Computed values

attack of HF in water that breaks the Si-Si bond of SiF3-Si(SiH3)2GeH3 (a model cluster for SiGe), 3 additional explicit H₂O, etchant at 1 mol L⁻¹, associative reaction path | r2SCAN-D4/SMD//B3LYP-D4 (remark: this method missed its lab check; the change with temperature is unreliable; B3LYP-D4 and ωB97M-V disagree, so the saddle may be misplaced) | per-bond log10 TST rate (rate in s⁻¹) for 1 M etchant at T = 80 °C -1.0
Si(NH2)3-NH2 + H2O reaction in aqueous solution (Si–N cleavage, silicon nitride cluster model), 1 further explicit water, in pure water, associative path | LC-ωPBE-D3(BJ)/SMD//B3LYP-D4 (remark: this method missed its lab check; the change with temperature is unreliable; ωB97M-V's Si-N barriers are far below those from measured etch rates) | log10 of the Eyring rate constant per bond (s⁻¹) in pure water at 80 °C -1.2 | log10 of the Eyring rate constant per bond (s⁻¹) in pure water at 160 °C 0.0
F⁻ attack on a SiF3-Ge(GeH3)3 cluster representing SiGe with Si–Ge bond rupture in aqueous medium, 3 additional explicit H₂O, etchant at 1 mol L⁻¹, associative reaction path | LC-ωPBE-D3(BJ)/SMD//B3LYP-D4 (remark: this method missed its lab check; the change with temperature is unreliable; rough, as its top isn't a saddle; ωB97M-V's barriers for Ge and SiGe are far above those from measured etch rates) | per-bond log10 TST rate (rate in s⁻¹) for 1 M etchant at T = 80 °C 4.7
breaking of the Si-N bond by F⁻(aq) in silicon nitride modeled as the cluster SiF3-N(SiH3)2, 4 additional explicit H₂O, etchant at 1 mol L⁻¹, associative reaction path | r2SCAN-D4/SMD//B3LYP-D4 (remark: this method missed its lab check; the change with temperature is unreliable; ωB97M-V's Si-N barriers are far below those from measured etch rates) | per-bond log10 TST rate (rate in s⁻¹) for 1 M etchant at T = 80 °C 6.7